Calculated properties

crystal, system, functional, remark, result
first transition state for Si–O bond cleavage in Si(OH)2F-OSi(OH)3 (SiO2 cluster model) by HF in water, "6 further explicit waters, etchant at 1 mol/L, associative path; at this point: Si-F forms", ωB97M-V/SMD//B3LYP-D4, -, Wiberg bond order (WBO) of the silicon–oxygen bond to the leaving group 0.70; net atomic charge of the silicon centre from intrinsic atomic orbitals 1.97 e; leaving-oxygen IAO charge -1.02 e; Wiberg index for the partially formed Si-F bond 0.20
amorphous 3:1:1 indium-gallium-zinc oxide, "O atom (bonded to 2 In and 2 Zn; to 2 In and 1 Zn without the defect; 2.55 Å from the defect) at an O vacancy with one H 3.9 Å away (charge +1; as H on metal; the missing O was bonded to 1 In and 3 Zn; the metals nearest to the vacant site are Zn at 2.0 Å, Zn at 2.1 Å, Zn at 2.4 Å, In at 2.5 Å and In at 3.0 Å)", r²SCAN, "such values missed their lab check; a learned potential made the glass; the sign means little, as η is near 1", C_Q(¹⁷O) 4.02 MHz; ηQ 0.91